freestanding ZrO₂ membrane with (112) faces and 8 cation layers, derived from the tetragonal P42/nmc polymorph, Miller indices refer to a 3.6 × 3.6 × 5.2 Å cell, 1 O per 37 Å² cell on each surface replaced by 2 F each | one-shot HSE06 on r2SCAN+rVV10 orbitals and geometries (remark: not checked against measurements; the bare film is only metastable; it may have no barrier to the lower form; only metastable) | ΔE per O → 2 F exchange vs. the bare slab (HF in, H₂O out, negative if favorable): -3.023 eV | ionisation potential shift relative to the clean slab (measured from the bulk valence band maximum, averaged over the two faces): 1.70 eV